Computed values

Within ωB97M-V/C-PCM//B3LYP-D4, the aqueous Si(OH)3-F + OH⁻ reaction (Si-F bond broken) (extra explicit waters: 6, etchant: 1 M, mechanism: associative, path: alternative to the lowest found) (remark: this method missed its lab check) is found to have a Gibbs free energy barrier at 25 °C (largest rise from the reactants or any preceding minimum) of 65.8 kJ mol⁻¹.